Computed values

We ran rev-vdW-DF2 on the reaction SiH3F* → SiH3* + F* on Si-terminated Mo5Si3(110) (remark: this method missed its lab check; it probably has a faster way to split) and found that its E_TS − E_IS, with the adsorbed reactant as initial state is 1.23 eV and its TS energy vs. gas-phase reactant is -0.02 eV.
When dissociation of adsorbed cyclo[CH(CH₂CH₃)CH₂CH₂CH₂CH₂] into cyclo[C(CH₂CH₃)CH₂CH₂CH₂CH₂]* and H* on Ru(10-11) is calculated with r²SCAN+rVV10//rev-vdW-DF2 (remark: the same calculation in rev-vdW-DF2 missed its lab check), the E_TS − E_IS, with the adsorbed reactant as initial state is 0.51 eV and the TS energy vs. gas-phase reactant is -0.62 eV.
We ran r²SCAN+rVV10//rev-vdW-DF2 on the reaction CCHCH2CHCCH2CH2CHO* → CCHCH2CHCCH2CH2CO* + H* on Ir(111) (remark: the same calculation in rev-vdW-DF2 missed its lab check) and found that its E_TS − E_IS, with the adsorbed reactant as initial state is 0.12 eV.
We ran rev-vdW-DF2 on the reaction HCO* → CH* + O* on Mo/N-terminated β-Mo2N(001) (remark: this method missed its lab check) and found that its E_TS − E_IS, with the adsorbed reactant as initial state is 1.20 eV.
When the splitting of CH₃CHC(CH)CHCHCH* into CHCHCHCCH* and CH₃CH* on the CoSi₂(111) surface with silicon as the outermost layer is calculated with RPBE//rev-vdW-DF2, the E_TS − E_IS, with the adsorbed reactant as initial state is 0.97 eV.
When the reaction CuO(dmap)* → CuO* + dmap* on Cu(111) (dmap: 1-dimethylamino-2-propoxide) is calculated with optB88-vdW//rev-vdW-DF2 (remark: the same calculation in rev-vdW-DF2 missed its lab check), the E_TS − E_IS, with the adsorbed reactant as initial state is 0.89 eV.
When the reaction Al(CH3)F2* → Al(CH3)F* + F* on Mo(111) is calculated with rev-vdW-DF2 (remark: this method missed its lab check), the E_TS − E_IS, with the adsorbed reactant as initial state is 0.82 eV and the TS energy vs. gas-phase reactant is -2.19 eV.
We ran RPBE//rev-vdW-DF2 on cleavage of iodine from surface-bound Al(C₂H₅)₂I, with Al(C₂H₅)₂ and I both staying adsorbed, on θ-CuAl₂(001) terminated by aluminum (remark: the top lies below the separated reactants or products) and found that its E_TS − E_IS, with the adsorbed reactant as initial state is 0.20 eV and its TS energy vs. gas-phase reactant is -0.36 eV.
When the surface dissociation step AlHI₂* + * → AlHI* + I* on Al/Sc-terminated Al₃Sc(111) is calculated with r²SCAN+rVV10//rev-vdW-DF2 (remark: the same calculation in rev-vdW-DF2 missed its lab check), the E_TS − E_IS, with the adsorbed reactant as initial state is 0.14 eV and the TS energy vs. gas-phase reactant is -2.15 eV.
When BH₃* → BH₂* + H* on acac-precovered Rh(111) (1.3 acac/nm²) (1.57 nm² cell, acac: acetylacetonate) is calculated with r²SCAN+rVV10//rev-vdW-DF2 (remark: the same calculation in rev-vdW-DF2 missed its lab check on clean surfaces' barriers; the slab's lower magnetic state isn't used), the E_TS − E_IS, with the adsorbed reactant as initial state is 0.11 eV.
We ran rev-vdW-DF2 on the reaction SiF2I2* → SiFI2* + F* on Si-terminated C54-TiSi2(111) (remark: this method missed its lab check; a lower path, on which other bonds change too, may exist; only an estimate, as no saddle converged) and found that its E_TS − E_IS, with the adsorbed reactant as initial state is 0.69 eV and its TS energy vs. gas-phase reactant is 0.23 eV.
We ran RPBE//rev-vdW-DF2 on the reaction Ti(N(CH3)2)2(C2H5)Cl* → Ti(N(CH3)2)2Cl* + C2H5* on Al-terminated Al3Ti(110) and found that its E_TS − E_IS, with the adsorbed reactant as initial state is 0.40 eV.